Simulation summary

formula, space group, case, functional, result
hexagonal ordered Hf0.5Zr0.5Pd2In, P-6m2, -, GGA-PBEsol, "near-Fermi-level density of states (DOS, window half-width ≈ 0.2 eV) 0.594 states/eV per atom; Voigt–Reuss–Hill shear modulus 44.15 GPa; isotropic Young's modulus in the Voigt–Reuss–Hill (VRH) scheme 121.0 GPa; single-crystal elastic constant C11 236.1 GPa; single-crystal elastic constant C12 124.1 GPa; single-crystal elastic constant C13 106.9 GPa"
tetragonal Al5 Ni2 Pt2 Ru1, P4mm, -, LDA, "near-Fermi-level density of states (DOS, window half-width ≈ 0.2 eV) 0.370 states/eV per atom"
tetragonal Ag5 Cu1, P4/mmm, -, GGA-PBEsol, "near-Fermi-level density of states (DOS, window half-width ≈ 0.2 eV) 0.272 states/eV per atom; Voigt–Reuss–Hill shear modulus 29.94 GPa; isotropic Young's modulus in the Voigt–Reuss–Hill (VRH) scheme 83.14 GPa; single-crystal elastic constant C11 169.4 GPa; single-crystal elastic constant C12 86.19 GPa; single-crystal elastic constant C13 117.7 GPa"
rhombohedral Co1 Fe4 Mn2, R3m, "(11-20) surface, 6.1-Å-thick slab", r²SCAN, "near-Fermi-level density of states (DOS, window half-width ≈ 0.2 eV) 0.637 states/eV per atom; spin polarization near the Fermi level -54.75 %; maximum local spin moment 4.170 μB"